{"compound": "orthorhombic Mn1 Pt2 Sc1", "space_group": "Pmmm, No. 47", "method": "DFT-r2SCAN", "Mn quadrupolar coupling magnitude [MHz]": 12.7, "maximum manganese nuclear quadrupole resonance (NQR) frequency [MHz]": 3.63}
{"compound": "monoclinic B2 Rb2 Se7", "space_group": "C2/c, No. 15", "method": "r2SCAN+rVV10", "B quadrupolar coupling magnitude [MHz]": 0.231, "maximum boron nuclear quadrupole resonance (NQR) frequency [MHz]": 0.128}
{"compound": "V4MoSb4", "space_group": "I4/m", "method": "DFT-r2SCAN", "Mo quadrupolar coupling magnitude [MHz]": 2.84, "maximum molybdenum nuclear quadrupole resonance (NQR) frequency [MHz]": 0.851, "Sb-site Vzz [×10²¹ V/m²]": -15.3, "EFG asymmetry parameter η at the Sb site": 0.25, "Sb quadrupolar coupling magnitude [MHz]": 201, "maximum antimony nuclear quadrupole resonance (NQR) frequency [MHz]": 59.6}
{"compound": "tetragonal Ba1 Li2 Se4 Sn1", "space_group": "I-42m, No. 121", "method": "r2SCAN+rVV10", "Ba quadrupolar coupling magnitude [MHz]": 6.44, "maximum barium nuclear quadrupole resonance (NQR) frequency [MHz]": 3.22, "Sn-site Vzz [×10²¹ V/m²]": -0.28, "EFG asymmetry parameter η at the Sn site": 0.00, "Se-site Vzz [×10²¹ V/m²]": 30.3, "EFG asymmetry parameter η at the Se site": 0.03}
{"compound": "triclinic Ba1 O8 P2 V1", "space_group": "P-1, No. 2", "method": "r2SCAN+U", "V quadrupolar coupling magnitude [MHz]": 8.40, "maximum vanadium nuclear quadrupole resonance (NQR) frequency [MHz]": 1.79, "P-site Vzz [×10²¹ V/m²]": -2.65, "EFG asymmetry parameter η at the P site": 0.81}
{"compound": "tetragonal Nb1 Ta5 Ti2", "space_group": "I4/mmm, No. 139", "method": "DFT-r2SCAN", "Nb quadrupolar coupling magnitude [MHz]": 14.1, "maximum niobium nuclear quadrupole resonance (NQR) frequency [MHz]": 2.36}
{"compound": "trigonal As2 Ba1 Sr2", "space_group": "P-3m1, No. 164", "method": "r2SCAN+rVV10", "Sr quadrupolar coupling magnitude [MHz]": 26.9, "maximum strontium nuclear quadrupole resonance (NQR) frequency [MHz]": 4.49, "As-site Vzz [×10²¹ V/m²]": 1.93, "EFG asymmetry parameter η at the As site": 0.00, "As quadrupolar coupling magnitude [MHz]": 14.5, "maximum arsenic nuclear quadrupole resonance (NQR) frequency [MHz]": 7.26}
{"compound": "Cu2GaAlSe2S2", "space_group": "C2", "method": "DFT-r2SCAN", "S quadrupolar coupling magnitude [MHz]": 10.3, "maximum sulfur nuclear quadrupole resonance (NQR) frequency [MHz]": 5.93}
{"compound": "Sr3Pd6In2", "space_group": "Im-3m", "method": "DFT-r2SCAN", "Pd quadrupolar coupling magnitude [MHz]": 148, "maximum palladium nuclear quadrupole resonance (NQR) frequency [MHz]": 41.1, "In-site Vzz [×10²¹ V/m²]": 18.1, "EFG asymmetry parameter η at the In site": 0.00, "In quadrupolar coupling magnitude [MHz]": 338, "maximum indium nuclear quadrupole resonance (NQR) frequency [MHz]": 56.3}
{"compound": "orthorhombic Al2 Ba2 Ge2 Sr1", "space_group": "Immm, No. 71", "method": "DFT-r2SCAN", "Sr quadrupolar coupling magnitude [MHz]": 20.3, "maximum strontium nuclear quadrupole resonance (NQR) frequency [MHz]": 3.13, "Al-site Vzz [×10²¹ V/m²]": -1.47, "EFG asymmetry parameter η at the Al site": 0.62, "Al quadrupolar coupling magnitude [MHz]": 5.22, "maximum aluminum nuclear quadrupole resonance (NQR) frequency [MHz]": 1.47}
{"compound": "orthorhombic Ga4 In2 Mg1", "space_group": "Cmmm, No. 65", "method": "DFT-r2SCAN", "In quadrupolar coupling magnitude [MHz]": 62.0, "maximum indium nuclear quadrupole resonance (NQR) frequency [MHz]": 10.3}
{"compound": "hexagonal B6 Cr1 Zr2", "space_group": "P6/mmm, No. 191", "method": "DFT-r2SCAN", "Cr quadrupolar coupling magnitude [MHz]": 10.0, "maximum chromium nuclear quadrupole resonance (NQR) frequency [MHz]": 5.00, "B-site Vzz [×10²¹ V/m²]": -0.58, "EFG asymmetry parameter η at the B site": 0.15, "B quadrupolar coupling magnitude [MHz]": 0.571, "maximum boron nuclear quadrupole resonance (NQR) frequency [MHz]": 0.287}
{"compound": "orthorhombic Ru1 Ta1 Zr2", "space_group": "Imm2, No. 44", "method": "DFT-r2SCAN", "Ru quadrupolar coupling magnitude [MHz]": 21.9, "maximum ruthenium nuclear quadrupole resonance (NQR) frequency [MHz]": 6.57}
{"compound": "trigonal As1 Ir1 Mn1 O6", "space_group": "P-31c, No. 163", "method": "r2SCAN+U", "As quadrupolar coupling magnitude [MHz]": 19.6, "maximum arsenic nuclear quadrupole resonance (NQR) frequency [MHz]": 9.78, "O-site Vzz [×10²¹ V/m²]": -10.4, "EFG asymmetry parameter η at the O site": 0.45, "O quadrupolar coupling magnitude [MHz]": 6.45, "maximum oxygen nuclear quadrupole resonance (NQR) frequency [MHz]": 1.87}
{"compound": "hexagonal Ca1 In3 Y5", "space_group": "P63/mcm, No. 193", "method": "DFT-r2SCAN", "In quadrupolar coupling magnitude [MHz]": 61.4, "maximum indium nuclear quadrupole resonance (NQR) frequency [MHz]": 10.1}
{"compound": "monoclinic C2H7NO2S", "space_group": "P21/c, No. 14", "method": "r2SCAN+rVV10", "S quadrupolar coupling magnitude [MHz]": 5.01, "maximum sulfur nuclear quadrupole resonance (NQR) frequency [MHz]": 2.75}
{"compound": "rhombohedral Mg2 Sc2 Zn15", "space_group": "R-3m, No. 166", "method": "DFT-r2SCAN", "Mg quadrupolar coupling magnitude [MHz]": 0.627, "maximum magnesium nuclear quadrupole resonance (NQR) frequency [MHz]": 0.188}
{"compound": "C15H13ClN2S", "space_group": "P-1", "method": "r2SCAN+rVV10", "Cl quadrupolar coupling magnitude [MHz]": 67.8, "maximum chlorine nuclear quadrupole resonance (NQR) frequency [MHz]": 34.0}
{"compound": "orthorhombic F5 N2 Nb1", "space_group": "Imm2, No. 44", "method": "r2SCAN+rVV10", "N quadrupolar coupling magnitude [MHz]": 5.61, "maximum nitrogen nuclear quadrupole resonance (NQR) frequency [MHz]": 4.23}
{"compound": "tetragonal Mg1 Mn1 P1", "space_group": "P4/nmm, No. 129", "method": "DFT-r2SCAN", "Mn quadrupolar coupling magnitude [MHz]": 20.5, "maximum manganese nuclear quadrupole resonance (NQR) frequency [MHz]": 6.06, "P-site Vzz [×10²¹ V/m²]": 1.73, "EFG asymmetry parameter η at the P site": 0.58}
{"compound": "orthorhombic Ba3 Co1 O9 Ru2", "space_group": "Cmcm, No. 63", "method": "r2SCAN+U", "Ru quadrupolar coupling magnitude [MHz]": 10.1, "maximum ruthenium nuclear quadrupole resonance (NQR) frequency [MHz]": 2.97}
{"compound": "NiInTeO6", "space_group": "P42nm", "method": "r2SCAN+U", "In quadrupolar coupling magnitude [MHz]": 133, "maximum indium nuclear quadrupole resonance (NQR) frequency [MHz]": 22.0, "Te-site Vzz [×10²¹ V/m²]": 7.27, "EFG asymmetry parameter η at the Te site": 0.54}
{"compound": "BaCoSi2", "space_group": "R-3m", "method": "DFT-r2SCAN", "Co quadrupolar coupling magnitude [MHz]": 44.8, "maximum cobalt nuclear quadrupole resonance (NQR) frequency [MHz]": 9.59, "Si-site Vzz [×10²¹ V/m²]": 2.60, "EFG asymmetry parameter η at the Si site": 0.00}
{"compound": "CuCoSe6", "space_group": "P-1", "method": "DFT-r2SCAN", "Co quadrupolar coupling magnitude [MHz]": 22.3, "maximum cobalt nuclear quadrupole resonance (NQR) frequency [MHz]": 4.54}